| Crystal | Space group | Case | Functional | Remark | Result |
|---|---|---|---|---|---|
| HfRuNiSi2 | I-4m2 | - | DFT-LDA | - | N(E) within ~0.2 eV of EF 0.449 states/eV per atom |
| C1 Hf1 N3 Zr3 | Pmm2 | - | MS1 | doubtful: the k-mesh, or the interpolation on it, may be too coarse | N(E) within ~0.2 eV of EF 0.297 states/eV per atom |
| BaPt2Zn3 | P6/mmm | - | hybrid DFT (HSE06) | - | N(E) within ~0.2 eV of EF 0.331 states/eV per atom |
| Nb2CSi | Pmm2 | - | DFT-LDA | - | N(E) within ~0.2 eV of EF 0.632 states/eV per atom; average Fermi velocity 2.641 10⁵ m/s |
| Li2 Sc3 Zn1 | P4/mmm | - | DFT-LDA | - | N(E) within ~0.2 eV of EF 1.270 states/eV per atom |
| Mg1 Sr1 Zn2 | R3̄m | in the SrMgCu₂ lattice | BLYP | - | N(E) within ~0.2 eV of EF 0.666 states/eV per atom; average Fermi velocity 5.128 10⁵ m/s |
| Ge1 Sc2 Te1 | P6₃/mmc | +3.6% [112̄0] uniaxial strain | DFT (r2SCAN) | - | N(E) within ~0.2 eV of EF 0.155 states/eV per atom; ΔE vs. the undeformed cell 9.256 meV per atom; uniaxial stress (tension positive) 3.523 GPa |
| Ca1 Mg3 | Pm3̄m | in the Mg₃Y lattice | DFT-LDA | - | N(E) within ~0.2 eV of EF 0.628 states/eV per atom |